Simulation summary

Formula  System  Theory  net magnetization [μB/atom]
VSnS2Se2  2D sheet, at the lattice parameters of TaSnS2Se2  WC  0.1